Simulation summary

Compound; Space group; Case; Theory; Remark; Result
monoclinic HfO₂; No. 14; Sn_{Hf}–F_{O} complex, O site (3 × Hf, 2.04–2.14 Å), q = +1; r2SCAN; -; "Bader charge of O (one atom 2.0 Å from the defect's centre, the lower in value of 2 sorts there) -1.34 e; Bader charge of O (one atom 2.0 Å from the defect's centre, the higher in value of 2 sorts there) -1.28 e; Bader charge of O (one atom 2.1 Å from the defect's centre) -1.29 e; Bader charge of O (one atom 2.4 Å from the defect's centre) -1.34 e; Bader charge of Hf (one atom 2.6 Å from the defect's centre) 2.65 e; Bader charge of Hf (one atom 2.7 Å from the defect's centre) 2.67 e"
quartz (SiO₂); No. 154; Oᵢ–Sn_{Si} complex, charge -2, atom: O with 2 Si at 1.81 to 1.90 Å, 1 Sn at 2.04 Å and 1 O at 2.25 Å, part of the defect; r2SCAN; -; "Bader charge of O (ground state) -1.51 e; change in the Bader charge of O (from the perfect crystal) 0.11 e"
bare α-Al2O3(0001); -; "surface O atom (bonded to 2 Al, and to Si of the adsorbate; 0.2 Å above the adsorbate-free surface's top heavy atom) beside reacted SiH4 (split into SiH3 (on Al and O) and H (on Al)), coverage 0.73 per nm²"; r2SCAN on r2SCAN+rVV10 geometries; other products may be lower; "Bader charge of O (ground state) -1.68 e; Bader charge of O (with the core hole, counting its charge) -0.98 e"
amorphous InGaZnO4 with 6.9 OH per nm²; -; O atom (bonded to O and Ga of the surface) of adsorbed atomic O, coverage 0.86 per nm²; r2SCAN on r2SCAN+rVV10 geometries; "one small patch, and a learned potential made the glass; the surface is metastable, as it has a lower form; a bond of the surface opens"; Bader charge of O (ground state) -0.64 e
β-Ga2O3; C2/m; interstitial C, charge +2; r2SCAN; -; "Bader charge of O (one atom 3.8 Å from the defect's centre) -1.30 e; Bader charge of Ga (one atom 3.8 Å from the defect's centre) 1.96 e"
clean (1̄11)-oriented monoclinic ZrO₂ surface; -; "O atom (bonded to C, and to Zr of the surface; O-C 1.27 Å, O-surface Zr 2.20 Å) of intact adsorbed Mo(CO)6, surface coverage 0.75 nm⁻²"; r2SCAN on r2SCAN+rVV10 geometries; -; "Bader charge of O (ground state) -1.23 e; Bader charge of O (with the core hole, counting its charge) -0.74 e; adsorbate's gain of Bader electrons with the core hole (which overstates the charge transfer) 0.27"